Simulation summary

With GLLB-SC, we obtain for Ga₅Sb₃Se₃ in #25 a calculated minimum vertical band gap of 0.415 eV.
With DFT-r2SCAN, we obtain for rock-salt AlAs in #225 a DOS within ~0.2 eV of E_F of 0.350 states/eV per atom, an avg. Fermi velocity v_F of 7.448 10⁵ m/s and an E − E_ZB of 364.0 meV atom⁻¹.
Calculations on NaAlSbH in #186 with DFT (LDA) yield a hole effective mass (harmonic mean over directions) of 0.277 m₀.
With DFT (LDA), we obtain for ScZrZn₂ in #38 a formation energy from the elements of -0.28 eV atom⁻¹.